Simulation summary

When monoclinic BaCe$_2$S$_8$Si$_2$ (Cc) is calculated with r²SCAN+rVV10, the electrons per atom (filled shells, S 3p) is 4.7 and the band centre from the valence band top (filled shells, S 3p) is -3.16 eV.
When orthorhombic LaRhZn$_2$ (Pmmn) is calculated with r2SCAN meta-GGA, the electrons per atom (filled shells, Zn 3d) is 10 and the band centre from the Fermi level (filled shells, Zn 3d) is -7.45 eV.
When monoclinic Cu$_3$HoO$_8$Pb$_2$Sr$_2$ (P2$_1$/c) is calculated with r²SCAN+U, the electrons per atom (filled shells, Cu 3d) is 9.4, the band centre from the valence band top (filled shells, Cu 3d) is -3.38 eV, the electrons per atom (filled shells, O 2p) is 5.1 and the band centre from the valence band top (filled shells, O 2p) is -2.81 eV.
We ran r2SCAN meta-GGA on rhombohedral MnSe$_6$Zr$_3$ (R$\bar{3}$) and found that its electrons per atom (filled shells, Mn 3d) is 5.4, its band centre from the Fermi level (filled shells, Mn 3d) is -3.62 eV, its electrons per atom (filled shells, Zr 4d) is 2.8, its electrons per atom (filled shells, Se 4p) is 4.6 and its band centre from the Fermi level (filled shells, Se 4p) is -3.83 eV.
We ran r2SCAN meta-GGA on hexagonal GaPdSr (P6$_3$/mmc) and found that its electrons per atom (filled shells, Pd 4d) is 9.4, its band centre from the Fermi level (filled shells, Pd 4d) is -3.21 eV, its electrons per atom (filled shells, Ga 4s) is 1.5, its band centre from the Fermi level (filled shells, Ga 4s) is -6.32 eV, its electrons per atom (filled shells, Ga 4p) is 2.4 and its band centre from the Fermi level (filled shells, Ga 4p) is -2.16 eV.
When tetragonal BrCs$_2$I$_5$Mo (I4mm) is calculated with r²SCAN+U+rVV10, the electrons per atom (filled shells, Br 4p) is 5.5 and the band centre from the Fermi level (filled shells, Br 4p) is -1.78 eV.
When triclinic C$_5$H$_6$F$_6$O$_2$ (P1) is calculated with r²SCAN+rVV10, the electrons per atom (filled shells, C 2p) is 2.2, the band centre from the valence band top (filled shells, C 2p) is -5.78 eV, the electrons per atom (filled shells, H 1s) is 0.6, the band centre from the valence band top (filled shells, H 1s) is -5.25 eV, the electrons per atom (filled shells, O 2p) is 4.8 and the band centre from the valence band top (filled shells, O 2p) is -3.13 eV.
We ran r2SCAN meta-GGA on orthorhombic MoO$_8$Sc$_2$Zr (Cmmm) and found that its electrons per atom (filled shells, O 2p) is 4.9 and its band centre from the valence band top (filled shells, O 2p) is -2.42 eV.
We ran r2SCAN meta-GGA on orthorhombic B$_4$MnPr (Pbam) and found that its electrons per atom (filled shells, Pr 5d) is 2.2, its band centre from the Fermi level (filled shells, Pr 5d) is -3.75 eV, its electrons per atom (filled shells, Mn 3d) is 5.6, its band centre from the Fermi level (filled shells, Mn 3d) is -2.64 eV, its electrons per atom (filled shells, B 2p) is 2.5 and its band centre from the Fermi level (filled shells, B 2p) is -3.99 eV.
When monoclinic Mo$_2$NbTe$_6$ (C2/m) is calculated with r²SCAN+rVV10, the electrons per atom (filled shells, Te 5p) is 4.1 and the band centre from the Fermi level (filled shells, Te 5p) is -3.36 eV.
We ran r²SCAN+rVV10 on tetragonal BrCdCl$_2$Rb (P4/mmm) and found that its electrons per atom (filled shells, Rb 4p) is 6.0, its band centre from the valence band top (filled shells, Rb 4p) is -9.17 eV, its electrons per atom (filled shells, Cd 4d) is 10, its band centre from the valence band top (filled shells, Cd 4d) is -7.05 eV, its electrons per atom (filled shells, Br 4p) is 5.7 and its band centre from the valence band top (filled shells, Br 4p) is -1.18 eV.
When triclinic Bi$_7$LaO$_{24}$Ti$_6$ (P1) is calculated with r2SCAN meta-GGA, the electrons per atom (filled shells, La 5d) is 1.1, the band centre from the valence band top (filled shells, La 5d) is -2.97 eV, the electrons per atom (filled shells, La 4f) is 0.2, the band centre from the valence band top (filled shells, La 4f) is -1.90 eV, the electrons per atom (filled shells, Bi 6s) is 1.8 and the band centre from the valence band top (filled shells, Bi 6s) is -8.10 eV.
When Gd5Ga3 (P4/ncc) is calculated with r2SCAN meta-GGA, the electrons per atom (filled shells, Ga 4p) is 2.4 and the band centre from the Fermi level (filled shells, Ga 4p) is -1.47 eV.
We ran r²SCAN+rVV10 on tetragonal HgSe$_4$SiTl$_2$ (I$\bar{4}$2m) and found that its electrons per atom (filled shells, Tl 6s) is 1.8, its band centre from the valence band top (filled shells, Tl 6s) is -4.51 eV, its electrons per atom (filled shells, Tl 6p) is 1.1, its electrons per atom (filled shells, Hg 5d) is 10, its band centre from the valence band top (filled shells, Hg 5d) is -6.66 eV and its electrons per atom (filled shells, Si 3p) is 2.3.
We ran r2SCAN meta-GGA on Pd5SbAs (P4/mmm) and found that its electrons per atom (filled shells, As 4s) is 1.6, its band centre from the Fermi level (filled shells, As 4s) is -12.55 eV, its electrons per atom (filled shells, As 4p) is 3.5 and its band centre from the Fermi level (filled shells, As 4p) is -5.13 eV.
When cryolite-type trisodium hexahydroaluminate is calculated with r2SCAN meta-GGA, the electrons per atom (filled shells, Al 3p) is 2.2, the band centre from the valence band top (filled shells, Al 3p) is -2.74 eV, the electrons per atom (filled shells, H 1s) is 1.4 and the band centre from the valence band top (filled shells, H 1s) is -1.95 eV.
We ran r2SCAN meta-GGA on orthorhombic AuCaGa$_3$ (Cmcm) and found that its electrons per atom (filled shells, Au 5d) is 9.6, its band centre from the Fermi level (filled shells, Au 5d) is -5.34 eV, its electrons per atom (filled shells, Ga 4s) is 1.2, its band centre from the Fermi level (filled shells, Ga 4s) is -6.46 eV, its electrons per atom (filled shells, Ga 4p) is 2.4 and its band centre from the Fermi level (filled shells, Ga 4p) is -3.47 eV.
We ran r2SCAN meta-GGA on trigonal AuNiSn$_2$ (P$\bar{3}$m1) and found that its electrons per atom (filled shells, Sn 5p) is 2.7 and its band centre from the Fermi level (filled shells, Sn 5p) is -3.51 eV.
When orthorhombic Gd$_2$O$_6$Pu (Immm) is calculated with r²SCAN+U, the electrons per atom (filled shells, Gd 5d) is 1.1, the band centre from the valence band top (filled shells, Gd 5d) is -3.21 eV, the electrons per atom (filled shells, Gd 4f) is 7.1, the band centre from the valence band top (filled shells, Gd 4f) is -2.59 eV, the electrons per atom (filled shells, Pu 6d) is 1.4 and the band centre from the valence band top (filled shells, Pu 6d) is -3.93 eV.
When orthorhombic Ag$_2$AsScSe$_4$ (Imma) is calculated with r2SCAN meta-GGA, the electrons per atom (filled shells, Se 4p) is 4.7 and the band centre from the valence band top (filled shells, Se 4p) is -3.26 eV.
We ran r2SCAN meta-GGA on tetragonal AgCu$_2$Pd$_5$ (I4/mmm) and found that its electrons per atom (filled shells, Pd 4d) is 9.4, its band centre from the Fermi level (filled shells, Pd 4d) is -2.49 eV, its electrons per atom (filled shells, Cu 3d) is 9.8, its band centre from the Fermi level (filled shells, Cu 3d) is -2.06 eV, its electrons per atom (filled shells, Ag 4d) is 9.8 and its band centre from the Fermi level (filled shells, Ag 4d) is -4.48 eV.
We ran r²SCAN+rVV10 on vacancy-ordered double perovskite Rb2TiCl6 (Fm-3m) and found that its electrons per atom (filled shells, Rb 4p) is 6.0, its band centre from the valence band top (filled shells, Rb 4p) is -8.52 eV, its electrons per atom (filled shells, Ti 3d) is 2.4, its electrons per atom (filled shells, Cl 3p) is 5.5 and its band centre from the valence band top (filled shells, Cl 3p) is -1.50 eV.
When orthorhombic GaP$_3$Sr$_3$ (Cmce) is calculated with r²SCAN+rVV10, the electrons per atom (filled shells, Ga 4s) is 1.0, the band centre from the valence band top (filled shells, Ga 4s) is -7.29 eV, the electrons per atom (filled shells, Ga 4p) is 2.0, the electrons per atom (filled shells, P 3p) is 4.5 and the band centre from the valence band top (filled shells, P 3p) is -1.50 eV.
When C12H10Cl3N2Sb (P-1) is calculated with r²SCAN+rVV10, the electrons per atom (filled shells, Sb 5s) is 1.9, the band centre from the valence band top (filled shells, Sb 5s) is -7.02 eV, the electrons per atom (filled shells, Sb 5p) is 1.7, the band centre from the valence band top (filled shells, Sb 5p) is -3.73 eV, the electrons per atom (filled shells, Cl 3p) is 5.5 and the band centre from the valence band top (filled shells, Cl 3p) is -2.14 eV.